Calculations on copper on the zirconium site (Cu<sub>Zr</sub>) in hafnium zirconate (HfZrO<sub>4</sub>) (Cmmm) with HSE06 (remark: this method missed its lab check on levels) yield a zero phonon line (electron capture at charge -1) of 3.92 eV, a relaxation energy (electron capture at charge -1) of 1.07 eV, a mean phonon energy (electron capture at charge -1) of 72 meV, a lower bound on the Huang Rhys factor (electron capture at charge -1) of 14.8, a classical barrier to nonradiative capture (electron capture at charge -1) of 1.91 eV and an emission peak if radiative (electron capture at charge -1) of 2.86 eV.
Calculations on vanadium on the boron site in Al<sub>7</sub>BN<sub>8</sub> (Cm) (ordered phase of the alloy) with DD-RSH-CAM (remark: this method missed its lab check on levels) yield a zero phonon line (electron capture at charge +1) of 3.98 eV, a relaxation energy (electron capture at charge +1) of 0.97 eV, a mean phonon energy (electron capture at charge +1) of 96 meV, a lower bound on the Huang Rhys factor (electron capture at charge +1) of 10.2, a classical barrier to nonradiative capture (electron capture at charge +1) of 2.32 eV and an emission peak if radiative (electron capture at charge +1) of 3.01 eV.
Calculations on tungsten on the zinc site (W<sub>Zn</sub>) in MgZn<sub>3</sub>Se<sub>4</sub> (P-43m) (ordered phase of the alloy) with HSE06 yield a zero phonon line (electron capture at charge +2) of 1.39 eV, a relaxation energy (electron capture at charge +2) of 0.40 eV, a mean phonon energy (electron capture at charge +2) of 24 meV, a lower bound on the Huang Rhys factor (electron capture at charge +2) of 16.4, a classical barrier to nonradiative capture (electron capture at charge +2) of 0.62 eV and an emission peak if radiative (electron capture at charge +2) of 0.99 eV.
Calculations on cerium on the gallium site (Ce<sub>Ga</sub>) in Ga<sub>3</sub>AlP<sub>4</sub> (P-43m) (ordered phase of the alloy) with r²SCAN with HSE06 band edges (remark: not checked against measurements) yield a zero phonon line (electron capture at charge +1) of 1.84 eV, a relaxation energy (electron capture at charge +1) of 0.23 eV, a mean phonon energy (electron capture at charge +1) of 28 meV, a classical barrier to nonradiative capture (electron capture at charge +1) of 2.75 eV and an emission width at 300 K (electron capture at charge +1) of 0.27 eV.
With r²SCAN with HSE06 band edges, we obtain for rhenium on the silicon site (Re<sub>Si</sub>) in zirconium(IV) silicate (ZrSiO<sub>4</sub>) (I4<sub>1</sub>/amd) a zero phonon line (hole capture at charge 0) of 3.80 eV, a relaxation energy (hole capture at charge 0) of 1.07 eV, a mean phonon energy (hole capture at charge 0) of 82 meV, a lower bound on the Huang Rhys factor (hole capture at charge 0) of 13.0, a classical barrier to nonradiative capture (hole capture at charge 0) of 1.75 eV and an emission width at 300 K (hole capture at charge 0) of 0.73 eV.
With DD-RSH-CAM, we obtain for W on Al's site in Al2SbAs (P-4m2) (an ordered alloy) a zero phonon line (hole capture at charge 0) of 0.74 eV, a relaxation energy (hole capture at charge 0) of 0.23 eV, a mean phonon energy (hole capture at charge 0) of 26 meV, a lower bound on the Huang Rhys factor (hole capture at charge 0) of 8.9, a classical barrier to nonradiative capture (hole capture at charge 0) of 0.29 eV and an emission peak if radiative (hole capture at charge 0) of 0.51 eV.
With HSE06, we obtain for Ti on Mg's site in MgZnSe2 (P-4m2) (an ordered alloy) (remark: this method missed its lab check on levels) a zero phonon line (hole capture at charge 0) of 1.79 eV, a relaxation energy (hole capture at charge 0) of 0.37 eV, a mean phonon energy (hole capture at charge 0) of 27 meV, a lower bound on the Huang Rhys factor (hole capture at charge 0) of 13.7, a classical barrier to nonradiative capture (hole capture at charge 0) of 1.38 eV and an emission peak if radiative (hole capture at charge 0) of 1.42 eV.
Calculations on zirconium on the magnesium site (Zr<sub>Mg</sub>) in Mg<sub>3</sub>CdTe<sub>4</sub> (P-43m) (ordered phase of the alloy) with HSE06 yield a zero phonon line (electron capture at charge +2) of 1.70 eV, a relaxation energy (electron capture at charge +2) of 0.25 eV, a mean phonon energy (electron capture at charge +2) of 22 meV, a lower bound on the Huang Rhys factor (electron capture at charge +2) of 11.4, a classical barrier to nonradiative capture (electron capture at charge +2) of 2.06 eV and an emission peak if radiative (electron capture at charge +2) of 1.45 eV.
Calculations on silver on the yttrium site (Ag<sub>Y</sub>) in YAl<sub>3</sub>N<sub>4</sub> (Cm) (ordered phase of the alloy) with DD-RSH-CAM yield a zero phonon line (electron capture at charge 0) of 2.36 eV, a relaxation energy (electron capture at charge 0) of 0.57 eV, a mean phonon energy (electron capture at charge 0) of 67 meV, a lower bound on the Huang Rhys factor (electron capture at charge 0) of 8.5, a classical barrier to nonradiative capture (electron capture at charge 0) of 1.41 eV and an emission peak if radiative (electron capture at charge 0) of 1.79 eV.